Computed values

crystal  system  theory  remark  E_slab+ads − E_slab − E_ads,free [eV]
SiF4/a-SiO2 (dried surface, strained exposed Si, 1.4 free OH nm⁻²)  coverage 0.69 per nm², intact  r2SCAN+rVV10  this method missed its lab check; one small patch, and a learned potential made the glass; the surface is metastable, as it has a lower form; at best metastable, as a reacted form is lower in r2SCAN+rVV10  -0.55